{"compound": "(100)-oriented BeCr surface", "space_group": "P4/mmm", "system": "spin-paired calculation", "method": "DFT (PBE)", "specific surface energy [J/m²]": 3.07}
{"compound": "(101)-oriented Ge2Ni2Sr surface", "space_group": "I4/mmm", "system": "spin-paired calculation", "method": "r2SCAN meta-GGA", "specific surface energy [J/m²]": 1.04}
{"compound": "(211)-oriented Pd3Te4Th surface", "space_group": "Pm-3n", "method": "r2SCAN+rVV10", "remark": "perhaps lowered by a distortion", "specific surface energy [J/m²]": 0.62}
{"compound": "PdCdSb", "space_group": "F-43m", "system": "(110) surface", "method": "DFT (PBE)", "specific surface energy [J/m²]": 0.66}
{"compound": "PtPb2", "space_group": "I4/mcm", "system": "(100) surface", "method": "r2SCAN+rVV10", "specific surface energy [J/m²]": 0.58}
{"compound": "(0001)-oriented CeOs4Zr surface", "space_group": "P-3m1", "method": "DFT (PBE)", "specific surface energy [J/m²]": 1.94}
{"compound": "(101)-oriented BiN2Th2 surface", "space_group": "I4/mmm", "method": "DFT (PBE)", "specific surface energy [J/m²]": 0.84}
{"compound": "(100)-oriented InPd2Sr2 surface", "space_group": "C2/c", "method": "r2SCAN meta-GGA", "specific surface energy [J/m²]": 0.72}
{"compound": "KCaI3", "space_group": "Cmcm", "system": "(130) surface", "method": "r2SCAN+rVV10", "specific surface energy [J/m²]": 0.25}
{"compound": "(001)-oriented AlSi2Ti5Y2 surface", "space_group": "I4/mmm", "method": "r2SCAN meta-GGA", "specific surface energy [J/m²]": 0.83}
{"compound": "(110)-oriented NSc3Sn surface", "space_group": "Pm-3m", "method": "r2SCAN meta-GGA", "specific surface energy [J/m²]": 1.53}
{"compound": "(100)-oriented BiNbRu surface", "space_group": "F-43m", "method": "r2SCAN+rVV10", "specific surface energy [J/m²]": 1.99}
{"compound": "(10-12)-oriented CaCuSb surface", "space_group": "P6_3/mmc", "method": "DFT (PBE)", "specific surface energy [J/m²]": 0.67}
{"compound": "(331)-oriented Li3P surface", "space_group": "Fm-3m", "method": "r2SCAN+rVV10", "specific surface energy [J/m²]": 0.81}
{"compound": "(0001)-oriented BaCu2Ga surface", "space_group": "R-3m", "method": "r2SCAN meta-GGA", "specific surface energy [J/m²]": 0.76}
{"compound": "(001)-oriented BiIrTe surface", "space_group": "P2_1/c", "method": "r2SCAN+rVV10", "specific surface energy [J/m²]": 0.96}